Simulation summary

r²SCAN run on CsRbZrF₆ in No. 164, uniaxial [11̄00] strain of -0.75% (remark: doubtful: the result may have an error that comes from the set-up or the analysis) finished: conduction-band effective mass = 4.65 m0
PBEsol run on Ba2ZrTiO6 in P4/mmm, +2% uniaxial strain along [001], other dimensions held finished: conduction-band effective mass = 0.61 m0
PBE run on LaNbO₄ in No. 115 (remark: doubtful) finished: conduction-band effective mass = 0.64 m0
PBE run on RbSnBr₃ in No. 221, under biaxial strain of +0.5% in the (111) plane finished: conduction-band effective mass = 0.13 m0